gaseous Zn(C2H5)I | PBE0-D3(BJ) | dipole moment 2.37 D | HOMO energy -7.50 eV | calculated HOMO-LUMO gap 6.69 eV | zero-point energy 171.7 kJ/mol | standard entropy at 298 K 349 J/(mol K)
H-terminated Si(110) except at the reaction site, reaction SiH3CH3(g) → SiH2CH3* + H* (dissociative adsorption) at two bonded surface atoms (bare Si and bare Si), slab model with a 1.25 nm² lateral cell | r2SCAN+rVV10 | Si-Si distance at the transition state (a bond that the reaction forms) 2.88 Å | H-Si distance at the transition state (a bond that the reaction forms) 1.59 Å | Si-H distance at the transition state (a bond that the reaction breaks) 1.75 Å | lower bound on the transition state's imaginary frequency 175 cm-1